DFT results

When the (110) face of tetragonal ordered IrIn₀.₂Ga₀.₈ (P4/mmm) (t_film = 4.2 Å) is calculated with hybrid DFT (HSE06), the E_vac − E_F is 4.77 eV.